r2SCAN meta-GGA predicts that calcium in Im-3m, no. 229 has an energy of formation of 0.0 eV per atom.